First-principles data

Experiment gives undoped GeS2 (phase not stated) a band gap of 3.4 eV. We ran HSE06 on a W dopant on a Ge site in germanium disulphide (I-42d) (1/10 substitution) and found that its theoretical widest gap near the Fermi level is 1.613 eV and its theoretical gap between filled and empty levels is 1.436 eV.

We ran vdW-DF-cx on Bi₈In₇Hf (C2) (two solute atoms near each other) and found that its density of states within about 0.4 eV of the Fermi level is 0.505 states/eV per atom.

When neutral antisite Sn on the Nb sublattice (next to 6 Sn and 8 V) in Sn₂V₄Nb₃ (P-3m1) (36-atom supercell, referenced to the pure elements) is calculated with SOGGA (remark: doubtful: it includes the strain energy of another functional's geometry), the defect formation energy is -0.3 eV.

We ran PET-OMat-S (machine-learned potential) on a Rb dopant on a Ba site in laurionite-type BaHOI (1/8 substitution) (remark: doubtful: the cell isn't fully relaxed) and found that its substitution energy is 2.7 eV.

We ran r²SCAN on a neutral N interstitial in Ag4Al7 (P1) (33-atom cell) and found that its largest shift of a host atom is 0.369 Å.

We ran r²SCAN on the (110) surface of Cs2TaBr2I4 (C2/m) (12.9 Å film) (remark: doubtful: it includes the strain energy of another functional's geometry) and found that its surface energy is 0.1 J/m².

When Pb substituting for Al (11-fold site) in δ-Al3Ni2 (P-3m1) (1 in 18) is calculated with rev-vdW-DF2 (remark: doubtful: it includes the strain energy of another functional's geometry), the substitution energy is 2.2 eV.

We ran r²SCAN on a neutral Bi vacancy (site 1 of 3) in Bi5S7 (C2/m) (36-atom cell) and found that its mean outward shift of the defect site's first shell of neighbours is -0.060 Å and its largest shift of a host atom is 0.327 Å.

When neutral antisite Cu on the Al sublattice in Al₂CuMo₅ (P-4m2) (32-atom supercell) is calculated with HSE06, the density of states within about 0.4 eV of the Fermi level is 0.431 states/eV per atom.

We ran r²SCAN on Ti₃Sc (P6₃/mmc) and found that its lattice constant a is 6.077 Å and its lattice constant c is 4.716 Å.

When Zn₆Au₈Pd (R-3) is calculated with PBEsol (remark: without LO-TO splitting), the top optical phonon is 199 cm⁻¹.

We ran HISS on a (10-10) slab of TlPdGd (P-62m) (20.0 Å thick) and found that its net moment is 2.5 μB per atom.

We ran r²SCAN on neutral antisite Pd on the Ag sublattice (next to 2 Ag, 8 Pd and 2 Sn) in SnAg₅Pd₆ (P2/m) (24-atom supercell, referenced to the pure elements) and found that its defect formation energy is 0.0 eV.

We ran r²SCAN on Ni₅Pt₅Co₂Fe₄ (Amm2) and found that its density of states within about 0.4 eV of the Fermi level is 0.559 states/eV per atom, its spin polarisation near the Fermi level is -43.58 % and its largest spin moment on one atom is 3.336 μB.

When neutral antisite Cu on the Pd sublattice (site 2 of 4) in In₂CuPd₉ (P4/mmm) (24-atom supercell, referenced to the pure elements) is calculated with r2SCAN+D3(BJ)-ATM, the defect formation energy is 0.3 eV.

We ran PBEsol on a (1 1 0) slab of SnPd (Pnma) (5.0 Å thick) and found that its surface energy is 1.1 J/m².

We ran PET-MAD-S 1.6 (machine-learned potential) on a neutral native C interstitial in CrMo₃Ta₂C₆ (P3m1) (48-atom supercell, referenced to the pure elements) and found that its defect formation energy is -0.1 eV.

When a (1 0 0) slab of PtFe₈ (I4/mmm) (12.8 Å thick) is calculated with HSE06, the work function is 3.8 eV.

We ran PBEsol on the (001) surface of Sr2In2Al (C2/m) (10.5 Å film) and found that its density of states within about 0.2 eV of the Fermi level is 0.578 states/eV per atom.

We ran HSE06 on Ti2CoIrAs2 (P-4m2) and found that its theoretical band gap is 1.5 eV.

When a Zn dopant on a Nb site in A15 triniobium aluminide (1/24 substitution) is calculated with r²SCAN, the substitution energy is -0.1 eV.

When CaZnSn (F-43m) is calculated with PET-MAD-S 1.6 (machine-learned potential) (remark: without LO-TO splitting), the top optical phonon is 198 cm⁻¹.

When a neutral vacant Bi site in Bi₃Zr₄ (I-43d) (28-atom supercell) is calculated with r²SCAN, the density of states within about 0.4 eV of the Fermi level is 0.738 states/eV per atom.

When neutral antisite Sc on the Mg sublattice (site 2 of 2) in Pt₁₂ScMg₃ (P4/mmm) (32-atom supercell) is calculated with r²SCAN, the mean outward shift of the defect site's first shell of neighbours is 0.011 Å and the largest shift of a host atom is 0.035 Å.